First-principles data

Zr<sub>5</sub>HfN<sub>5</sub> [C2/m, monoclinic]; r2SCAN; formation energy: -1.8 eV/atom